Simulation summary

According to GFN1-xTB (tight binding), GaAl2PAs2 [I-4m2] (+2% (001) biaxial strain) has a lowest optical phonon at the zone centre (negative if imaginary) of 66.32 cm⁻¹. According to DFT-PBEsol, Rb3NbO8 [I-42m] (on the lattice of K3NbO8) has a lowest optical phonon at the zone centre (negative if imaginary) of 45.87 cm⁻¹, a mean electronic relative permittivity of 3.030, a long-wavelength refractive index (mean over directions) of 1.741 and a birefringence (extraordinary less ordinary index) of 0.007. At the DFT-PBEsol level, Cu2PdH2 [I4/mmm] shows a lowest optical phonon at the zone centre (negative if imaginary) of 109.6 cm⁻¹. At the DFT-PBEsol level, LaYO3 (lanthanum yttrium oxide) [P-3m1] (-0.5% (10-10) biaxial strain) shows a lowest optical phonon at the zone centre (negative if imaginary) of 72.82 cm⁻¹. According to PBE+D3(BJ), 2H-tungsten diselenide has a lowest optical phonon at the zone centre (negative if imaginary) of 26.56 cm⁻¹ and a mean electronic relative permittivity of 13.08. At the DFT-PBE level, a two-dimensional (2D) nanosheet of WS2 (tungsten disulfide) shows a lowest optical phonon at the zone centre (negative if imaginary) of 283.7 cm⁻¹. According to MACE-MPA-0 (machine-learned potential), InGaN2 [R3m] has a lowest optical phonon at the zone centre (negative if imaginary) of 92.11 cm⁻¹. At the PBE+D3(BJ) level, As2Te2ClI [P3m1] shows a lowest optical phonon at the zone centre (negative if imaginary) of 24.92 cm⁻¹. At the DFT-PBEsol level, SrHfP2 [R-3m] (2 GPa) shows a lowest optical phonon at the zone centre (negative if imaginary) of 113.4 cm⁻¹. According to DFT (r2SCAN), VFeBi [F-43m] has a lowest optical phonon at the zone centre (negative if imaginary) of 193.7 cm⁻¹. At the PET-MAD-S 1.6 (machine-learned potential) level, Zr4AlN3 [P63/mmc] shows a lowest optical phonon at the zone centre (negative if imaginary) of 49.72 cm⁻¹. At the PBE+D3(BJ) level, Al4TeSeS2 [P3m1] shows a lowest optical phonon at the zone centre (negative if imaginary) of 25.35 cm⁻¹. According to PET-MAD-S 1.6 (machine-learned potential), a two-dimensional (2D) nanosheet of In2SeS has a lowest optical phonon at the zone centre (negative if imaginary) of 37.00 cm⁻¹. At the SevenNet-l3i5 (machine-learned potential) level, Sn3SiC4 [P-43m] shows a lowest optical phonon at the zone centre (negative if imaginary) of 130.3 cm⁻¹. At the DFT-PBEsol level, MgZn5Se3Te3 [P3m1] ([11-20]–[0001] shear strain: +2.25%) shows a lowest optical phonon at the zone centre (negative if imaginary) of 23.34 cm⁻¹. According to PET-OMat-S (machine-learned potential), Ga3SbN4 [P-43m] has a lowest optical phonon at the zone centre (negative if imaginary) of 101.0 cm⁻¹. At the DFT-PBE level, anti-Ruddlesden-Popper Ba4Sb2O shows a lowest optical phonon at the zone centre (negative if imaginary) of -87.74 cm⁻¹. According to DFT-PBE, BaSrAl8 [Cmmm] ([100] axis strained uniaxially by -0.8%) has a lowest optical phonon at the zone centre (negative if imaginary) of 69.55 cm⁻¹. According to SevenNet-0 (machine-learned potential), YSc2Al2N5 [Immm] has a lowest optical phonon at the zone centre (negative if imaginary) of -231.3 cm⁻¹. At the Stillinger-Weber (force field) level, wurtzite CdS [P63mc] (+2% biaxial strain in the (0001) plane) shows a lowest optical phonon at the zone centre (negative if imaginary) of 95.44 cm⁻¹. According to DFT-PBEsol, AlN (aluminum nitride) has a lowest optical phonon at the zone centre (negative if imaginary) of 235.5 cm⁻¹ and a mean electronic relative permittivity of 4.564. When it is measured, the electronic permittivity is 4.6. According to PET-OMAD-S (machine-learned potential), antiperovskite Ca3PbO has a lowest optical phonon at the zone centre (negative if imaginary) of 103.6 cm⁻¹. At the SevenNet-l3i5 (machine-learned potential) level, Pb3Zr2SnO9 [Amm2] shows a lowest optical phonon at the zone centre (negative if imaginary) of -62.61 cm⁻¹. According to DFT-PBEsol, a two-dimensional (2D) nanosheet of YLuCl6 (under an in-plane biaxial strain of +1.5%) has a lowest optical phonon at the zone centre (negative if imaginary) of 52.00 cm⁻¹. At the PET-OMat-S (machine-learned potential) level, Au2Ga3AlP6 [Cm] shows a lowest optical phonon at the zone centre (negative if imaginary) of 35.83 cm⁻¹. At the DFT-PBEsol level, LaB6 [Pm-3m] (at 10 GPa) shows a lowest optical phonon at the zone centre (negative if imaginary) of 208.2 cm⁻¹. At the PBE+D3(BJ) level, InGaTe2 [P-3m1] shows a lowest optical phonon at the zone centre (negative if imaginary) of 18.80 cm⁻¹. At the DFT-PBE level, RbNaF2 [R-3m] (lattice parameters set to CsNaF2 values) shows a lowest optical phonon at the zone centre (negative if imaginary) of 42.94 cm⁻¹, a mean electronic relative permittivity of 1.960, a long-wavelength refractive index (mean over directions) of 1.400 and a birefringence (extraordinary less ordinary index) of -0.001. At the MACE-MPA-0 (machine-learned potential) level, Pb4HgS5 [I-4m2] shows a lowest optical phonon at the zone centre (negative if imaginary) of -36.41 cm⁻¹. At the PET-MAD-S 1.6 (machine-learned potential) level, OsRuAs4 [P2/m] ([001] axis strained uniaxially by -1.5%) shows a lowest optical phonon at the zone centre (negative if imaginary) of 129.5 cm⁻¹. According to DFT-PBE, In2NP [P3m1] has a lowest optical phonon at the zone centre (negative if imaginary) of 59.73 cm⁻¹. According to PET-MAD-S 1.6 (machine-learned potential), TaO2F [P4/mmm] has a lowest optical phonon at the zone centre (negative if imaginary) of -104.8 cm⁻¹.